First-principles data

At the DFT-PBEsol level, the band of the rock of NH2 bonded to Hf and N (mixed with the twist of NH2 bonded to Hf and N; one mode per cell) at the reacting site after the step O-HfCl3* + N2H4 → O-HfCl2(NHNH2)* + HCl (earlier: HfCl4 binds at O-H and loses Cl as HCl) on Q³ α-cristobalite SiO2(101) surface (4.9 SiOH nm⁻²) (lateral cell size 1.6 nm²) (remark: not checked against measurements; the product may have lower forms) shows an infrared intensity I_⊥ (per cell, field perpendicular to the surface plane) of 1.2 km/mol.
According to r2SCAN+rVV10, the band of the Si-H stretch of SiH bonded to three Si (the lower in wavenumber of 2 such; one mode per cell) at the reacting site after the step Si-H* + SiMe3(NMe2) → Si-SiMe3* + HNMe2 on H-passivated Si(110) surface with one H bonded to each top-layer Si (lateral cell size 1.3 nm²) (remark: not checked against measurements; this method's intensities are noisy on Si and Ge, and weak ones by twofold or more; the product may have lower forms) has an infrared intensity I_⊥ (per cell, field perpendicular to the surface plane) of 6.4 km/mol.
According to rev-vdW-DF2, the band of the Si-N stretch of NH2 bonded to Si (mixed with the motion of the slab's own bonds; skeletal bend at Si bonded to four N; 9 modes per cell) on β-Si3N4(0001) with 6.0 NH2 and 6.0 NH per nm² (1.5 nm² cell) (remark: not checked against measurements) has an infrared intensity I_⊥ (per cell, field perpendicular to the surface plane) of 170 km/mol.
According to rev-vdW-DF2, the band of the O-H stretch of OH bonded to two Al (the lower in wavenumber of 2 such; one mode per cell) at the reacting site before the step O-H* + SiH3(NSi2H6) → O-SiH3* + disilazane on hydroxylated α-Al2O3(0001), with 15.3 bridging OH per nm² (1.4 nm² cell) (remark: not checked against measurements) has an infrared intensity I_⊥ (per cell, field perpendicular to the surface plane) of 6.4 km/mol.
At the DFT-PBEsol level, the band of the antisymmetric B-Cl stretch of Cl bonded to B and Ru (mixed with the Ru-B stretch of B bonded to two Cl and three Ru; one mode per cell) at the reacting site after the step BCl3 → BCl2* + Cl* on clean (0001) surface of ruthenium (lateral cell size 1.0 nm²) (remark: not checked against measurements; the product may have lower forms) shows an infrared intensity I_⊥ (per cell, field perpendicular to the surface plane) of 0.0 km/mol.
At the r2SCAN+rVV10 level, the band of the C-C stretch of CH bonded to two C (the 2nd highest in wavenumber of 3 such; one mode per cell) at the reacting site after the step OH* + aniline → NHPh* + H2O on hydroxylated m-HfO2(-111) with 2.3 terminal and 2.3 bridging OH groups per nm² (lateral cell size 1.3 nm²) (remark: not checked against measurements; the product may have lower forms) shows an infrared intensity I_⊥ (per cell, field perpendicular to the surface plane) of 0.1 km/mol.